DFT results

With DFT (r2SCAN), we obtain for a neutral missing I atom (next to 3 K and 3 Rb) in RbK₂I₃ [P-3m1] (24-atom supercell, referenced to the pure elements) a formation energy of 4.04 eV. Calculations on an ordered In₀.₂Ga₀.₈P(11-20) slab [R3m] (slab thickness = 3.9 Å) with HISS yield an electron affinity of 3.48 eV. With SOGGA, we obtain for ordered FrBr₀.₄I₀.₆ [C2/m] a formation energy of -1.66 eV per atom. With DFT-LDA, we obtain for a B atom occupying a N lattice site in pyrite-type SiN₂ (1-in-16 replacement) (remark: doubtful: it includes the strain energy of another functional's geometry) a substitution energy of 5.20 eV.